First-principles data

crystal	system	theory	remark	result
isolated neutral Be–W diatomic system	lowest state found, E(AB) − E(A) − E(B)	scalar-relativistic ωB97M-V	not checked against measurements; lacks spin-orbit coupling, which matters here	interaction energy (0.7 Å apart) 158.6 eV; interaction energy (0.8 Å apart) 95.87 eV; interaction energy (0.9 Å apart) 58.42 eV; interaction energy (1 Å apart) 36.09 eV; interaction energy (1.1 Å apart) 22.88 eV; interaction energy (1.2 Å apart) 15.11 eV
gas-phase negative ion formation via e⁻ + WF3(OH) → WF2(OH) + F⁻	-	B2GP-PLYP-D3(BJ)//ωB97X-D3(BJ)	not checked against measurements; a ground state's spin is unsure	thermochemical threshold energy at 0 K 2.20 eV